DFT results

a tunnelling model on HSE06 + SOC predicts that selenium incorporated in the film on the Si site surrounded by 6 Ti and 1 Si atoms (site 3) in wide sample 8 of silicon contacted with amorphous Ti0.50Si0.50 has a log₁₀ of contact resistivity ρc in Ω-cm² of -8.94. MP2 (PySCF, basis: jun-cc-pV(Q+d)Z) predicts that the insertion of BCl into H3Ge-Cl has a complex binding energy of 9.83 kJ mol⁻¹, an energy of the insertion transition state relative to the free reactants of 31.31 kJ mol⁻¹ and a product energy relative to separated reactants of -289.88 kJ mol⁻¹. r2SCAN (VASP, relaxed, k points: 4) gives Si0.5Ge0.5 contacted by amorphous Ti0.50(Si,Ge)0.50 (wide sample 1) with the Si atom at site 1 of plane 3 (first neighbours: 2 Ge, 2 Si) replaced by In a segregation energy relative to the bulk of -0.183 eV, an n-SBH change of 0.207 eV and an excess volume introduced by the dopant of 7.06 Å³. PET-MAD (a learned potential) predicts that oxygen on Co(0001) has an O adsorption energy at 1/4 ML coverage of -4.10 eV, a differential O adsorption energy from 1/4 to 1/2 ML of -3.32 eV, an incremental adsorption energy of O from 1/2 to 1 ML coverage of -1.97 eV and a perpendicular stretch frequency ν⊥ of O adatoms at 1/4 ML of 553 1/cm. PET-MAD (a learned potential) gives a Σ13(510) grain boundary in Mo with its roomy atom taken out and its tight atom taken out a segregation energy normalised per defect of -2.64 eV, a specific grain-boundary energy of 1.69 J m⁻² and an excess volume of 0.154 angstrom. PET-MAD (a learned potential) gives a Σ5(310) Cu grain boundary with C at both interstitial site 1 and the loose substitutional site (2-fold supercell) a segregation energy normalised per defect of -0.879 eV, a specific grain-boundary energy of 0.252 J m⁻² and an excess volume of 0.637 angstrom. PET-MAD (a learned potential) gives atomic oxygen on the Ni monolayer supported on Tc/Ru(0001) at a strain of -2.5% an O adsorption energy at 1/4 ML coverage of -3.53 eV, a differential O adsorption energy from 1/4 to 1/2 ML of -2.78 eV, an incremental adsorption energy of O from 1/2 to 1 ML coverage of -1.60 eV and a perpendicular stretch frequency ν⊥ of O adatoms at 1/4 ML of 453 1/cm. HSE06 + SOC predicts that the Se dopant occupying Si site 2 in layer 4 of an amorphous Ti0.50(Si,Ge)0.50 contact to Si0.5Ge0.5 (2 Ge and 2 Si nearest neighbors, sample 13) has a segregation energy relative to the bulk of -1.51 eV and an n-SBH change of -0.792 eV. PET-MAD (a learned potential) gives a Σ3 twist (110) grain boundary in Cu a specific grain-boundary energy of 0.768 J m⁻² and an excess volume of 0.0962 angstrom. BEEF-vdW (VASP, free layers: 2, k points: 12, layers: 4) predicts that O/Nb(110) at +3% strain has an O adsorption energy at 1/4 ML coverage of -4.75 eV, a Δφ(θ = 1/4 ML) of -0.02 eV and a perpendicular stretch frequency ν⊥ of O adatoms at 1/4 ML of 448 1/cm. PET-MAD (a learned potential) predicts that Li migration along the Si⁰–Si²⁺–O path at the Si(001)/SiO2 interface under +6.0% strain (model A, entry 10, Si–Si distance 2.37 Å, Si–O–Si angle 138°) has an E_final − E_initial for the jump of -0.645 eV and a migration barrier of 0.121 eV. r2SCAN (VASP, relaxed) predicts that the phosphorus impurity occupying silicon site 4, surrounded by 6 Ni, in an amorphous Ni0.50Si0.50 contact layer on silicon (sample 2) has a segregation energy relative to the bulk of -0.349 eV, an n-SBH change of -0.0425 eV and an excess volume introduced by the dopant of 0.918 Å³. r2SCAN (our DFT code, relaxing) gives a Σ5(210) grain boundary in Co with B in hole 1 a segregation energy normalised per defect of -2.28 eV, a specific grain-boundary energy of -1.18 J m⁻², an excess volume of 0.418 angstrom and a specific grain boundary resistance of 0.6184 fΩ m². BEEF-vdW (Quantum ESPRESSO, free layers: 2, layers: 4) gives oxygen on V(110) at +5% strain an O adsorption energy at 1/4 ML coverage of -5.15 eV and a Δφ(θ = 1/4 ML) of 0.03 eV. the mean of r2SCAN and BEEF-vdW gives O/Rh(111) at -0.5% strain an O adsorption energy at 1/4 ML coverage of -1.92 eV, a differential O adsorption energy from 1/4 to 1/2 ML of -1.54 eV, an incremental adsorption energy of O from 1/2 to 1 ML coverage of -0.565 eV, a Δφ(θ = 1/4 ML) of 0.66 eV, a perpendicular stretch frequency ν⊥ of O adatoms at 1/4 ML of 478 1/cm and an energy of surface–subsurface layer interchange in the presence of chemisorbed O of 0.00 eV per atom. BEEF-vdW (VASP) gives the O-covered Os–Rh–Os(0001) surface an O adsorption energy at 1/4 ML coverage of -2.67 eV, a differential O adsorption energy from 1/4 to 1/2 ML of -2.17 eV, a Δφ(θ = 1/4 ML) of -0.0043 eV and a perpendicular stretch frequency ν⊥ of O adatoms at 1/4 ML of 491 1/cm. PET-MAD (a learned potential) gives a Σ3(112) grain boundary in Mo with C in hole 1 and S in hole 2 and C in hole 3, in a 3-fold cell a segregation energy normalised per defect of -0.126 eV, a specific grain-boundary energy of 0.419 J m⁻² and an excess volume of 0.797 angstrom. r2SCAN (VASP, relaxed, k points: 4) predicts that As substituting for Si in plane 5 (site 3, 4 Si neighbors) at the a-Ti0.50Si0.50/Si interface, wide sample 2 has a segregation energy relative to the bulk of -0.142 eV, an n-SBH change of -0.306 eV and an excess volume introduced by the dopant of -0.0323 Å³. PET-MAD (a learned potential, unrelaxed) gives P for Si in plane 3 (site 2, with 2 Ge and 2 Si as neighbours) at a contact of amorphous Ti0.62(Si,Ge)0.38 on Si0.5Ge0.5, sample 1 a segregation energy relative to the bulk of -0.22 eV. HSE06 + SOC gives substitutional In on Si site 4 (1 Ti and 4 Si neighbors) in layer 3 of the a-Ti0.50Si0.50/Si interface (sample 9) a segregation energy relative to the bulk of -1.79 eV and an n-SBH change of 0.374 eV. a tunnelling model on HSE06 + SOC gives sulfur incorporated in the film on the Si site surrounded by 2 Ti and 3 Si atoms (site 1) in wide sample 3 of silicon contacted with amorphous Ti0.50Si0.50 a log₁₀ of contact resistivity ρc in Ω-cm² of -9.18. r2SCAN gives a Σ5(310) grain boundary in Mo with C in hole 1 and C in hole 3 a segregation energy normalised per defect of -1.48 eV, a specific grain-boundary energy of -1.17 J m⁻², an excess volume of 0.778 angstrom and a specific grain boundary resistance of 1.555 fΩ m². the mean of r2SCAN and BEEF-vdW gives oxygen adsorbed on a single atomic layer of copper on iridium (111) an O adsorption energy at 1/4 ML coverage of -1.93 eV, a differential O adsorption energy from 1/4 to 1/2 ML of -0.84 eV, an incremental adsorption energy of O from 1/2 to 1 ML coverage of 0.47 eV, a Δφ(θ = 1/4 ML) of 0.85 eV, a perpendicular stretch frequency ν⊥ of O adatoms at 1/4 ML of 430 1/cm and an energy of surface–subsurface layer interchange in the presence of chemisorbed O of 0.17 eV per atom. PET-MAD (a learned potential) gives Si hopping along Si⁰-C(for Si¹⁺)-O at a Si(110)/SiO2 interface, model A (entry 46: Si-Si 2.36 Å, Si-O-Si 146°) at +1.4% strain an E_final − E_initial for the jump of -2.91 eV and a migration barrier of 0.501 eV.